1. Pt5Co3 (P4/mmm): LDA formation energy -0.07 eV per atom
2. Cu4TiMg (F-43m): PBEsol formation energy -0.07 eV per atom
3. Sn3InAg4Ba2 (P-4m2): MS-B86bl formation energy -0.44 eV per atom
4. Co3CrTe4 (P-43m): PBEsol formation energy 0.02 eV per atom
5. C6H2Br2N2O (P212121): HSE06+D3(BJ) (remark: doubtful: it includes the strain energy of another functional's geometry) formation energy 0.13 eV per atom
6. Au8TaZr (P4/m): r2SCAN formation energy -0.21 eV per atom
7. Sn3S2Se4 (P3m1): r2SCAN+D3(BJ) formation energy -0.48 eV per atom
8. BiSbSeTe2 (R3m): SCAN+rVV10 formation energy -0.18 eV per atom
9. NbHfBaNaO6 (F-43m): LDA (remark: doubtful: it includes the strain energy of another functional's geometry) formation energy -3.28 eV per atom
10. Zr8C4O (P-4m2): SCAN (remark: doubtful: it includes the strain energy of another functional's geometry) formation energy -1.12 eV per atom
11. MnFe3N4 (Pc): LDA (remark: doubtful: it includes the strain energy of another functional's geometry) formation energy -0.58 eV per atom
12. FeMnNbSc (P42/mmc): AM05 formation energy -0.05 eV per atom